Crystal & Symmetry & System & Theory & Remark & Result & experiment \\
\hline
Ca$_{3}$IrAl$_{3}$Si$_{2}$(10$\bar{1}$0) slab & P$\bar{6}$2m & thickness t = 11.8 Å & HSE06 & - & DOS near E$_{F}$ (about ±0.2 eV) 0.459 states/eV per atom & - \\
MoO$_{3}$-II & - & zinc at the molybdenum position, 12.5% Zn-doped & GW (G0W0@r2SCAN) & - & theoretical widest band gap in the vicinity of the Fermi level 1.360 eV; theoretical gap between the highest occupied and lowest unoccupied levels 1.055 eV & undoped MoO3 (α, orthorhombic): band gap 3.0 eV (bulk, approximate value) \\
Y$_{2}$Pt$_{3}$PdGe$_{4}$ & P$\bar{4}$m2 & neutral germanium vacancy (site 3 of 3), 30-atom supercell & PBEsol & - & DOS near E$_{F}$ (about ±0.4 eV) 0.490 states/eV per atom & - \\
famatinite Cu$_{3}$SbS$_{4}$ & - & phosphorus at the antimony position, 1/4 substitution & r2SCAN & - & a-axis lattice constant 5.326 angstrom; lattice constant c 10.61 angstrom; avg. dopant–NN distance (4 neighbors) 2.119 angstrom; volume change per atom -2.851 % & - \\
La$_{2}$W$_{3}$O$_{12}$ & C2/c & copper at the tungsten position (4-fold site), 1/6 substitution & r2SCAN & - & total spin moment per cell 1 μB; maximum site-projected spin moment 0.628 μB & - \\
chalcopyrite AgGaS$_{2}$ & - & copper at the silver position, 1/8 substitution & r2SCAN & - & a-axis lattice constant 5.684 angstrom; lattice constant c 10.46 angstrom; avg. dopant–NN distance (4 neighbors) 2.369 angstrom; volume change per atom -1.744 % & - \\
CaPdAlSi$_{2}$ & I$\bar{4}$m2 & gallium at the silicon position, 1/18 substitution & HSE06 & - & DOS near E$_{F}$ (about ±0.4 eV) 0.173 states/eV per atom & - \\
NbPtAg3Pd & Pm & - & PBEsol & - & polycrystalline transverse sound velocity 2.012 km s⁻¹; Θ$_{D}$ (elastic) 267.9 K & - \\
Ruddlesden-Popper K$_{3}$Ni$_{2}$F$_{7}$ & - & strontium at the potassium position (9-fold site), 1/6 substitution & r2SCAN & not the ground state & total spin moment per cell 7 μB; maximum site-projected spin moment 1.618 μB & - \\
Co$_{2}$Ni$_{3}$ & R$\bar{3}$m & - & MEAM (force field) & without LO-TO splitting & highest Γ-point phonon frequency 295 1/cm & - \\
Hf$_{2}$TiS$_{4}$Se$_{2}$ & P$\bar{3}$m1 & arsenic at the selenium position, 1/8 substitution & PET-MAD-S 1.6+D3(BJ) (machine-learned potential) & - & substitutional energy 2.17 eV & - \\
Ca$_{4}$GeS$_{5}$ & - & film, in (100) orientation,, approximately 9 Å thick, indexed in the ordered unit cell, with Pb on the outermost Ca sites & HSE06 & - & VBM depth below vacuum 4.74 eV & - \\
PdF3 & P321 & - & HSE06 & - & theoretical energy band gap 0.00 eV & - \\
Zr2FeIn & P4/mmm & - & r2SCAN & doubtful: it relaxed to a cell whose proportions differ from the given one's by over 8% & bulk modulus B$_{0}$ 107 GPa & - \\
Ag$_{6}$Al(101) slab & I4/mmm & thickness t = 8.7 Å & PBEsol & - & theoretical energy band gap 0.00 eV & - \\
BiCrS$_{3}$ & P$\bar{1}$ & lead at the bismuth position, 1/6 substitution & r2SCAN+rVV10 & - & substitutional energy -0.07 eV & - \\